Computed values

Task: estimate the HSE result for H_i close to the Si(111)–SiO₂ boundary (site in a-SiO₂ at 5.3 Å from interface no. 2, bound to 1 O in the +1 state and to 1 Si in the -1 state) (remark: one site in one model; a metastable level; this method missed its lab check).
Answer: transition level above valence band of Si (0/-1) 0.73 eV, transition level below conduction band of Si (0/-1) 0.40 eV, transition level above valence band of amorphous SiO2 (0/-1) 4.31 eV and transition level below conduction band of amorphous SiO2 (0/-1) 3.16 eV